{"compound": "In3Al2PAs4", "space_group": "Imm2", "system": "(100) surface, 6.2 Å film", "method": "N12-SX", "electron affinity [eV]": 4.53}
{"compound": "monoclinic strontium technetium oxide (SrTcO3)", "space_group": "C2/m", "system": "(100) face, 12.2 Å thick", "method": "DFT-r2SCAN", "electron affinity [eV]": 2.95}
{"compound": "YGaF6", "space_group": "Fm-3m", "system": "(001) surface, 16.2 Å film", "method": "DFT-HSE06", "electron affinity [eV]": 3.01}
{"compound": "rhombohedral indium zirconium iodide (In2ZrI6)", "space_group": "R-3", "system": "nanosheet, 3L", "method": "r2SCAN+rVV10", "electron affinity [eV]": 4.19}
{"compound": "trigonal strontium zinc phosphide (SrZn2P2)", "space_group": "P-3m1", "system": "(11-20) face, 8.1 Å thick", "method": "DFT-PBEsol", "electron affinity [eV]": 2.71}
{"compound": "monoclinic calcium silver zinc fluoride (CaAg2ZnF8)", "space_group": "C2/m", "system": "(010) face, 6.9 Å thick", "method": "r2SCAN+D3(BJ)", "electron affinity [eV]": 7.88}
{"compound": "BaCaSi", "space_group": "Pnma", "system": "(100) surface, 4.2 Å film", "method": "DFT-r2SCAN", "electron affinity [eV]": 1.77}
{"compound": "tetragonal copper chromium sulfide (Cu2CrS4)", "space_group": "P-42m", "system": "nanosheet, 2L", "method": "r2SCAN+rVV10", "electron affinity [eV]": 5.16}
{"compound": "orthorhombic GaAl2B2N5", "space_group": "Imm2", "system": "(010) face, 7.1 Å thick", "method": "DFT (LDA)", "electron affinity [eV]": 2.65}
{"compound": "orthorhombic CdHg2S2Se", "space_group": "Cmc2_1", "system": "(010) face, 3.6 Å thick", "method": "DFT-PBEsol", "electron affinity [eV]": 4.25}
{"compound": "orthorhombic WMoS3Se", "space_group": "Pmn2_1", "system": "nanosheet, 1-layer", "method": "HSE06+D3", "remark": "doubtful", "electron affinity [eV]": 3.96}
{"compound": "monoclinic Sn5S6Se4", "space_group": "C2/m", "system": "nanosheet, 2L", "method": "r2SCAN+D3(BJ)", "electron affinity [eV]": 5.21}